[r2SCAN+U] Fe₅Ga₃O₁₂ (Cm): formation energy per atom = -1.85 eV/atom
[r²SCAN] IrWO6 (R-3): formation energy per atom = -1.40 eV/atom
[r²SCAN] CaF2 (P63/m): formation energy per atom = -4.09 eV/atom; vs observed: CaF2 (Fm-3m): formation enthalpy = -291.5 kcal/mol, or -4.214 eV/atom (298 K)
[r²SCAN] Ni₅Rh₆Be₅ (P4/mmm): formation energy per atom = -0.35 eV/atom
[r2SCAN+rVV10] Ga₂SiS₅ (I222): formation energy per atom = -0.78 eV/atom
[r²SCAN] Li₃Nb₂O₆ (R32): formation energy per atom = -2.62 eV/atom
[r²SCAN] Mn₃TiN₃ (P4/mmm): formation energy per atom = -0.97 eV/atom
[r2SCAN+rVV10] IrPtSnSiSb (P21): formation energy per atom = -0.54 eV/atom
[r²SCAN] SrAuSnF7 (P-1): formation energy per atom = -2.79 eV/atom
[r2SCAN+U] NiIn3O6 (R3): formation energy per atom = -1.61 eV/atom
[r²SCAN] Sr₅CoP₄ (P-1): formation energy per atom = -1.08 eV/atom
[r²SCAN] InTiN₂ (P3): formation energy per atom = -0.97 eV/atom
[r²SCAN] Ca₃SnO₄ (P2₁/m): formation energy per atom = -2.73 eV/atom
[HSE] Mo₅O₁₂ (Pbcn): formation energy per atom = -1.93 eV/atom
[r2SCAN+rVV10] YReNSeF₂ (P-1): formation energy per atom = -2.31 eV/atom
[r²SCAN] Hf₃O₄H₄ (Pmmn): formation energy per atom = -2.16 eV/atom
[r²SCAN] Ba2AgSbO5 (Cmmm): formation energy per atom = -2.07 eV/atom
[HSE] FeInMoO₆ (P2₁): formation energy per atom = -1.73 eV/atom
[r²SCAN] Ba₃RhAs₃ (P-1), spin polarization neglected: formation energy per atom = -1.04 eV/atom
[r2SCAN+rVV10] Li₅Hg₄PbSb₃ (P-43m): formation energy per atom = -0.29 eV/atom
[r²SCAN] Au3IrOF4 (P-1): formation energy per atom = -0.91 eV/atom
[r2SCAN+rVV10] LaY₄BiO₁₀ (P-1), spin polarization neglected: formation energy per atom = -3.29 eV/atom
[r2SCAN+rVV10] PtSi₂P₄ (Pna2₁): formation energy per atom = -0.41 eV/atom
[r²SCAN] Mg₆As (P2₁/m): formation energy per atom = -0.24 eV/atom
[r²SCAN] Ba₂SiSb₆ (R-3m): formation energy per atom = -0.33 eV/atom
[r2SCAN+U+rVV10] LiFe₃O₂Cl₆ (P-3m1): formation energy per atom = -1.27 eV/atom
[r2SCAN+rVV10] SnGeO4 (Cmmm): formation energy per atom = -1.89 eV/atom
[r2SCAN+rVV10] AlNbIrTe₅ (P2₁/m): formation energy per atom = -0.47 eV/atom
[r2SCAN+rVV10] α-AgVO3 (C2/c): formation energy per atom = -1.86 eV/atom
[r2SCAN+rVV10] CsNdHgTe₃ (Cmcm): formation energy per atom = -1.21 eV/atom
[r²SCAN] Ba2Y2S5 (Cmcm): formation energy per atom = -2.41 eV/atom
[r²SCAN] Zr₂O (Amm2), spin polarization neglected: formation energy per atom = -1.96 eV/atom